Hf3SiC (space group Cmcm), (110) surface, 13.0 Å film by GGA-PBEsol → E_vac − EF 3.6 eV
Mg3RhPt2 (space group P-3m1), (10-10) surface, 11.4 Å film by r2SCAN+SOC → E_vac − EF 4.1 eV
Ti3MoGa2 (space group P4/mmm), (110) surface, 4.5 Å film by HSEsol → E_vac − EF 4.8 eV
intermetallic Mn3Ni (10-10) (space group P63/mmc), thickness t = 8.5 Å by LDA → E_vac − EF 4.8 eV
intermetallic PtAu4Ag (010) (space group Cmc21), thickness t = 7.4 Å by r²SCAN (remark: doubtful: the cells may differ in a second way, such as a distortion that only some of them made, so their differences needn't come from the stated change) → E_vac − EF 5.1 eV
intermetallic Ba2LaAg6 (10-10) (space group P6/mmm), thickness t = 7.2 Å by r2SCAN+SOC → E_vac − EF 2.8 eV
intermetallic HfRhPtIn, film, in (100) orientation,, with a thickness of about 8 Å by r²SCAN → E_vac − EF 4.3 eV
IrAuSn4, (101) film, about 11 Å thick ({111} on the underlying cubic axes) by GGA-PBEsol → E_vac − EF 4.2 eV
intermetallic La5CoAu2 (100) (space group Pbam), thickness t = 13.5 Å by rMS-RPBEl → E_vac − EF 2.4 eV
Hf2TaMoSi2 (space group Pmc21), (110) surface, 9.7 Å film by rMS-RPBEl → E_vac − EF 3.0 eV
intermetallic AuAg4 (110) (space group I4/m), thickness t = 9.1 Å by r²SCAN → E_vac − EF 4.2 eV
intermetallic MgNb2Ir2 (100) (space group P4/mbm), thickness t = 7.6 Å by r²SCAN → E_vac − EF 4.2 eV
Y5CS5 (100) (space group C2/m), thickness t = 17.2 Å by HSE06 → E_vac − EF 3.1 eV
intermetallic LuZn2 (110) (space group Imma), thickness t = 7.3 Å by HISS → E_vac − EF 3.4 eV
intermetallic WMoIrAg, film, in (001) orientation,, ≈10-Å-thick layer with the outermost Mo substituted by Ru, indices in the ordered crystal's lattice basis by rev-vdW-DF2 → E_vac − EF 5.1 eV
yttrium gold silicide YAuSi (space group P-62m), (10-10)-oriented surface, thickness t = 6.0 Å by r2SCAN+rVV10+SOC → E_vac − EF 3.2 eV
ordered Hf0.5Ti0.5B2 (100) (space group I-4m2), thickness t = 4.8 Å by LDA → E_vac − EF 5.0 eV
Ba6O5F (010) (space group C2/m), thickness t = 11.6 Å by optB88-vdW → E_vac − EF 0.4 eV
YScAgCu (space group P4mm), (110) surface, 7.2 Å film by GGA-PBEsol → E_vac − EF 3.4 eV
intermetallic Sc4AgIn2Ga (10-10) (space group R-3m), thickness t = 5.6 Å by r²SCAN → E_vac − EF 3.7 eV
BiAgSTe (100) (space group P4/nmm), thickness t = 7.0 Å by HSE06 → E_vac − EF 5.1 eV
intermetallic Ca3Pd2Ag (110) (space group P4/mmm), thickness t = 10.0 Å by HSE06 → E_vac − EF 2.9 eV
hafnium indium antimonide Hf6In5Sb (space group Cmmm), (010)-oriented surface, thickness t = 13.2 Å by HSE06 → E_vac − EF 3.8 eV
magnesium hafnium carbide MgHf2C (space group R-3m), (11-20)-oriented surface, thickness t = 4.9 Å by r2SCAN+SOC → E_vac − EF 3.4 eV
intermetallic TiPdNiAu (100) (space group I-4m2), thickness t = 11.5 Å by r2SCAN+rVV10 → E_vac − EF 4.6 eV
In7GaSe5S3, Ge substituting for In (site 1 of 7) in a sheet, 1 in 14 by r²SCAN (remark: doubtful) → E_vac − EF 4.5 eV
intermetallic Nb5Ru6Pd (001) (space group Immm), thickness t = 6.4 Å by r2SCAN+SOC → E_vac − EF 4.7 eV
Ru2YCP (100) (space group Cmcm), thickness t = 7.5 Å by GGA-PBEsol → E_vac − EF 4.1 eV
potassium copper vanadium selenide K2CuVSe4 (space group Fddd), (100)-oriented surface, thickness t = 6.9 Å by r²SCAN (remark: doubtful: the run may have ended in a false, metastable or unconverged electronic or spin state) → E_vac − EF 4.1 eV
intermetallic VMo6 (0001) (space group R-3m), thickness t = 12.6 Å by r²SCAN → E_vac − EF 4.0 eV
intermetallic Ti4PtZn (101) (space group P4/mmm), thickness t = 8.9 Å by r²SCAN → E_vac − EF 3.2 eV
intermetallic BaMgIn3, film, in (100) orientation,, ca. 7 Å thick, outermost indium exchanged for thallium by GGA-PBEsol → E_vac − EF 3.7 eV